Simulation summary

[HSE06 hybrid DFT] Nb₅VIn₂ (#139): energy of formation = -0.08 eV per atom
[WC] ZrTaW₂Ge₂ (#99) (remark: doubtful: it includes the strain energy of another functional's geometry): energy of formation = -0.24 eV per atom